formula	theory	ΔH_rxn(298 K) [eV]
reaction Ru(C2H5)Cp(CO)2(g) + 2 H2(g) → Ru(s) + 7/2 C2H4(g) + 2 CO(g)	CCSD(T) with measured sublimation enthalpies	1.84